Simulation summary

Crystal & Symmetry & Method & Result \\
\hline
Mg2CrI6 & C2/m & r2SCAN+U+rVV10 & electric field gradient Vzz at Mg 0.26 ×10²¹ V/m²; (Vxx − Vyy)/Vzz at the Mg site 0.42; magnitude of the Mg quadrupole coupling constant 1.26 MHz; highest nuclear quadrupole resonance frequency of magnesium 0.365 MHz; electric field gradient Vzz at Cr -5.98 ×10²¹ V/m²; (Vxx − Vyy)/Vzz at the Cr site 0.11 \\
Au3 Te4 V1 & P-43m, cubic & r2SCAN+rVV10 & electric field gradient Vzz at V 0.00 ×10²¹ V/m²; electric field gradient Vzz at Te -11.0 ×10²¹ V/m²; (Vxx − Vyy)/Vzz at the Te site 0.00 \\
Al1 La2 Na1 S5 & Cmc2₁, orthorhombic & r²SCAN & electric field gradient Vzz at Na -0.142 ×10²¹ V/m²; (Vxx − Vyy)/Vzz at the Na site 0.20; magnitude of the Na quadrupole coupling constant 0.357 MHz; highest nuclear quadrupole resonance frequency of sodium 0.180 MHz; electric field gradient Vzz at Al 0.42 ×10²¹ V/m²; (Vxx − Vyy)/Vzz at the Al site 0.09 \\
Ni6 Sn1 Y12 & Im-3, cubic & r²SCAN & electric field gradient Vzz at Y -3.97 ×10²¹ V/m²; (Vxx − Vyy)/Vzz at the Y site 0.18; electric field gradient Vzz at Ni -6.00 ×10²¹ V/m²; (Vxx − Vyy)/Vzz at the Ni site 0.89; magnitude of the Ni quadrupole coupling constant 23.5 MHz; highest nuclear quadrupole resonance frequency of nickel 13.2 MHz \\
TiP3TeO12 & R3c & r²SCAN & electric field gradient Vzz at Ti 0.29 ×10²¹ V/m²; (Vxx − Vyy)/Vzz at the Ti site 0.00; magnitude of the Ti quadrupole coupling constant 1.73 MHz; highest nuclear quadrupole resonance frequency of titanium 0.370 MHz; electric field gradient Vzz at P -2.28 ×10²¹ V/m²; (Vxx − Vyy)/Vzz at the P site 0.80 \\
Ba6 P1 Sb2 Se1 & P2₁/c, monoclinic & r2SCAN+rVV10 & electric field gradient Vzz at Sb -5.76 ×10²¹ V/m²; (Vxx − Vyy)/Vzz at the Sb site 0.82; magnitude of the Sb quadrupole coupling constant 75.6 MHz; highest nuclear quadrupole resonance frequency of antimony 20.6 MHz; electric field gradient Vzz at P 1.51 ×10²¹ V/m²; (Vxx − Vyy)/Vzz at the P site 0.84 \\
CsRbZrF6 & P-31c & r²SCAN & electric field gradient Vzz at Cs 6.36 ×10²¹ V/m²; (Vxx − Vyy)/Vzz at the Cs site 0.00; magnitude of the Cs quadrupole coupling constant 0.527 MHz; highest nuclear quadrupole resonance frequency of cesium 0.113 MHz; electric field gradient Vzz at Rb 4.22 ×10²¹ V/m²; (Vxx − Vyy)/Vzz at the Rb site 0.00 \\
Ge1 Ni8 Rh2 & C2/m, monoclinic & r²SCAN & electric field gradient Vzz at Rh -1.07 ×10²¹ V/m²; (Vxx − Vyy)/Vzz at the Rh site 0.98; electric field gradient Vzz at Ge 1.08 ×10²¹ V/m²; (Vxx − Vyy)/Vzz at the Ge site 0.22; magnitude of the Ge quadrupole coupling constant 5.12 MHz; highest nuclear quadrupole resonance frequency of germanium 0.850 MHz \\
C₂₈H₁₈N₄O₂ & P-1, triclinic & r2SCAN+rVV10 & electric field gradient Vzz at O 17.2 ×10²¹ V/m²; (Vxx − Vyy)/Vzz at the O site 0.71; magnitude of the O quadrupole coupling constant 10.7 MHz; highest nuclear quadrupole resonance frequency of oxygen 2.96 MHz \\
Eu1 Na1 P2 Pt2 & P6₃/mmc, hexagonal & r²SCAN & electric field gradient Vzz at Na -0.43 ×10²¹ V/m²; (Vxx − Vyy)/Vzz at the Na site 0.00; magnitude of the Na quadrupole coupling constant 1.08 MHz; highest nuclear quadrupole resonance frequency of sodium 0.541 MHz; electric field gradient Vzz at Eu -2.49 ×10²¹ V/m²; (Vxx − Vyy)/Vzz at the Eu site 0.00 \\
Ni₃TeO₆ (nickel orthotellurate) & R3, rhombohedral & r2SCAN+U & electric field gradient Vzz at Te 0.86 ×10²¹ V/m²; (Vxx − Vyy)/Vzz at the Te site 0.00 \\
Cd1 Cs1 Pr1 Te3 & Cmcm, orthorhombic & r2SCAN+rVV10 & electric field gradient Vzz at Cs 1.79 ×10²¹ V/m²; (Vxx − Vyy)/Vzz at the Cs site 0.37; magnitude of the Cs quadrupole coupling constant 0.148 MHz; highest nuclear quadrupole resonance frequency of cesium 0.031 MHz; electric field gradient Vzz at Cd -5.40 ×10²¹ V/m²; (Vxx − Vyy)/Vzz at the Cd site 0.35 \\
Ca4 In1 Pt1 & C2/c, monoclinic & r²SCAN & electric field gradient Vzz at In -7.41 ×10²¹ V/m²; (Vxx − Vyy)/Vzz at the In site 0.69; magnitude of the In quadrupole coupling constant 138 MHz; highest nuclear quadrupole resonance frequency of indium 22.2 MHz \\
Ir2 Nb1 W1 & Pmmm, orthorhombic & r²SCAN & electric field gradient Vzz at Nb 2.36 ×10²¹ V/m²; (Vxx − Vyy)/Vzz at the Nb site 0.73; magnitude of the Nb quadrupole coupling constant 18.3 MHz; highest nuclear quadrupole resonance frequency of niobium 2.91 MHz; electric field gradient Vzz at W -4.90 ×10²¹ V/m²; (Vxx − Vyy)/Vzz at the W site 0.59 \\
C2 Ge1 Nb4 P1 & P-6m2, hexagonal & r²SCAN & electric field gradient Vzz at P -1.37 ×10²¹ V/m²; (Vxx − Vyy)/Vzz at the P site 0.00 \\
Cu3 Ni4 Zn2 & C2/m, monoclinic & r²SCAN & electric field gradient Vzz at Zn -1.24 ×10²¹ V/m²; (Vxx − Vyy)/Vzz at the Zn site 0.55; magnitude of the Zn quadrupole coupling constant 3.65 MHz; highest nuclear quadrupole resonance frequency of zinc 1.04 MHz \\
Cu1 K1 Se2 Te1 Zr1 & Cmcm, orthorhombic & r2SCAN+rVV10 & electric field gradient Vzz at K -0.67 ×10²¹ V/m²; (Vxx − Vyy)/Vzz at the K site 0.56; magnitude of the K quadrupole coupling constant 0.973 MHz; highest nuclear quadrupole resonance frequency of potassium 0.511 MHz; electric field gradient Vzz at Cu -0.72 ×10²¹ V/m²; (Vxx − Vyy)/Vzz at the Cu site 0.45 \\
AgBiO2 & P21/m & r2SCAN+rVV10 & electric field gradient Vzz at Ag -22.8 ×10²¹ V/m²; (Vxx − Vyy)/Vzz at the Ag site 0.02; electric field gradient Vzz at Bi -46.0 ×10²¹ V/m²; (Vxx − Vyy)/Vzz at the Bi site 0.44; magnitude of the Bi quadrupole coupling constant 470 MHz; highest nuclear quadrupole resonance frequency of bismuth 77.1 MHz \\
La2 O5 Se2 Ti2 & C2/m, monoclinic & r²SCAN & electric field gradient Vzz at La 7.98 ×10²¹ V/m²; (Vxx − Vyy)/Vzz at the La site 0.07; magnitude of the La quadrupole coupling constant 39.7 MHz; highest nuclear quadrupole resonance frequency of lanthanum 8.51 MHz; electric field gradient Vzz at Ti 2.99 ×10²¹ V/m²; (Vxx − Vyy)/Vzz at the Ti site 0.29 \\
RbSnI2Br & P21/m & r2SCAN+rVV10 & electric field gradient Vzz at Rb -1.45 ×10²¹ V/m²; (Vxx − Vyy)/Vzz at the Rb site 0.04; magnitude of the Rb quadrupole coupling constant 4.69 MHz; highest nuclear quadrupole resonance frequency of rubidium 2.34 MHz; electric field gradient Vzz at Sn -9.77 ×10²¹ V/m²; (Vxx − Vyy)/Vzz at the Sn site 0.10 \\
Na₈CmSi₆O₁₈ & R-3m, rhombohedral & r²SCAN & electric field gradient Vzz at Si -4.47 ×10²¹ V/m²; (Vxx − Vyy)/Vzz at the Si site 0.55 \\
LaMoO₄F (lanthanum fluoride molybdate) & C2/m, monoclinic & r²SCAN & electric field gradient Vzz at La -8.83 ×10²¹ V/m²; (Vxx − Vyy)/Vzz at the La site 0.03; magnitude of the La quadrupole coupling constant 44.0 MHz; highest nuclear quadrupole resonance frequency of lanthanum 9.42 MHz; electric field gradient Vzz at Mo 6.94 ×10²¹ V/m²; (Vxx − Vyy)/Vzz at the Mo site 0.41 \\
Cs2NpO2S2 & C2/m & r2SCAN+rVV10 & electric field gradient Vzz at Cs 4.63 ×10²¹ V/m²; (Vxx − Vyy)/Vzz at the Cs site 0.49; magnitude of the Cs quadrupole coupling constant 0.384 MHz; highest nuclear quadrupole resonance frequency of cesium 0.080 MHz; electric field gradient Vzz at O 2.13 ×10²¹ V/m²; (Vxx − Vyy)/Vzz at the O site 0.35 \\
C4 Sc1 Ta3 & Cmmm, orthorhombic & r²SCAN & electric field gradient Vzz at Sc 0.27 ×10²¹ V/m²; (Vxx − Vyy)/Vzz at the Sc site 0.63; magnitude of the Sc quadrupole coupling constant 1.41 MHz; highest nuclear quadrupole resonance frequency of scandium 0.290 MHz \\